Calculated properties

compound, functional, result
R-3c Zr3O(11-23) on Pnma NiSi(111), r2SCAN+rVV10, closest atomic contact across the interface 1.95 Å
MoS2 on WSSe, HSE06 with r2SCAN's spin-orbit shift, computed bandgap of WSSe 1.90 eV; computed bandgap of MoS2 2.07 eV